BEEF-vdW gives Rb2SrCaAsP (space group Pmm2) (1 + 1 superlattice) a mean electron mass of 0.24 electron masses.
TASK predicts that CaPb2Se3 (space group Immm) has a mean electron mass of 0.25 electron masses.
optB88-vdW predicts that monoclinic Cd2Mg4S2Te3Se (space group Cm) has a mean electron mass of 0.15 electron masses.
DFT-PBEsol predicts that hexagonal CaMgSbH (space group P-6m2) (remark: doubtful) has a mean electron mass of 0.27 electron masses.
DFT-PBEsol gives orthorhombic Cs2LaScCd2S6 (space group Amm2) (SL with (m, n) = (2, 2)) (remark: doubtful) a mean electron mass of 1.14 electron masses.
DFT-r2SCAN gives tetragonal Zn4SSeTe2 (space group I-4) a mean electron mass of 0.13 electron masses.
r²SCAN+rVV10 gives rhombohedral CaPbTl2Se2Br2 (space group R3m) (SL with (m, n) = (2, 2)) a mean electron mass of 0.61 electron masses.
AM05 gives rhombohedral SrCaO2 (space group R-3m) (SL with (m, n) = (1, 1)) a mean electron mass of 0.53 electron masses.